ErPt3 on GaN(0001) / r2SCAN with HSE06 band edges (remark: this method failed its lab check; 4f levels left out) / φBn 1.36 eV / φBp 1.80 eV
single-layer SnS/Ni(110) interface / r2SCAN+rVV10 with HSE06 band edges (remark: the sheet didn't stay whole; this method failed a lab check: a barrier's change between two contacts, against spectra) / φBn 0.67 eV / φBp 1.468 eV
monoclinic TaSb₂(001)/tetragonal Ba₂ZnN₂(110) / r2SCAN+rVV10 with HSE06 band edges (remark: this method failed a lab check: a barrier's change between two metals on one substrate) / φBn -0.03 eV / φBp 1.22 eV
single-layer MoSSe (S side down)/Sb(01-12) interface / r2SCAN+rVV10 with HSE06 band edges (remark: this method failed a lab check: a barrier's change between two contacts, against spectra) / φBn 0.245 eV / φBp 1.703 eV
rhombohedral Bi(01-12)/cubic NbRuSb(110) / r2SCAN+rVV10 with HSE06 band edges (remark: this method failed a lab check: a barrier's change between two metals on one substrate) / φBn 0.29 eV / φBp 0.70 eV
C49 ZrSi₂(001)/cubic C(110) / r2SCAN+rVV10 with HSE06 band edges (remark: this method failed a lab check: a barrier's change between two metals on one substrate) / φBn 4.42 eV / φBp 0.89 eV
a-Hf₀.₅Mg₀.₅O₁.₂₉N₀.₁₄/3C-SiC heterojunction / r2SCAN with hybrid band edges (remark: a learned potential made the glass; this method failed its lab check) / conduction-band offset ΔEc (insulator relative to the semiconductor) 2.402 eV / valence-band offset ΔEv (hole barrier) 0.667 eV
RuGa on 4H-SiC(000-1) / r2SCAN with HSE06 band edges (remark: this method failed its lab check) / φBn 1.27 eV / φBp 1.87 eV
a-Hf₀.₆Sc₀.₄O₁.₃₁N₀.₃₃/GaN heterojunction / r2SCAN with hybrid band edges (remark: a learned potential made the glass; this method failed a lab check: barrier for electrons) / conduction-band offset ΔEc (insulator relative to the semiconductor) 1.316 eV
HfSi on AlGaAs2(110) / r2SCAN with HSE06 band edges (remark: this method failed a lab check: a barrier's change between two contacts on one III–V crystal; this method failed a lab check: a barrier's change between two nitrides or other such compounds on Si or Ge) / φBn 0.76 eV / φBp 0.98 eV
Pnma Cr3C(010) on F-43m GaN(110) / r2SCAN+rVV10 with HSE06 band edges (remark: this method failed a lab check: a barrier's change between two metals on one substrate) / φBn 0.71 eV / φBp 2.29 eV
Pm-3m LaPd3(111) on P-3c1 Mg4Ta2O9(0001) / r2SCAN+rVV10 with HSE06 band edges (remark: this method failed a lab check: a barrier's change between two metals on one substrate) / φBn 1.48 eV / φBp 4.40 eV
fcc Pt(111)/SnSe(100) [Pnma] / r2SCAN+rVV10 with HSE06 band edges (remark: this method failed a lab check: a barrier's change between two metals on one substrate) / φBn 0.34 eV / φBp 0.65 eV
Im-3m Ta(110) on P-4m2 AlGaAs2(100) [zincblende (110)] / r2SCAN+rVV10 with HSE06 band edges (remark: this method failed a lab check: a barrier's change between two metals on one substrate) / φBn 0.53 eV / φBp 1.22 eV
Zr₂Ni deposited on AlN(0001) / r2SCAN with HSE06 band edges (remark: this method failed its lab check) / φBn 2.67 eV / φBp 2.94 eV
Mo(110) on HfSiO4(100) (zircon structure) / r2SCAN+rVV10 with HSE06 band edges / φBn 2.53 eV